Simulation summary

compound & system & functional & remark & difference in vacancy-mediated diffusion activation energy from Cu self-diffusion, taken as barrier difference less vacancy binding energy [eV] \\
\hline
substitutional Pd on the Cu site in amorphous Cu50Ta50 & mean of the per-site values & RPBE on r2SCAN geometries & the same calculation in r2SCAN missed its lab check; a learned potential made the glass; only 2 sites gave a value; sites were chosen for an easy hop of the host's atom & -0.09 \\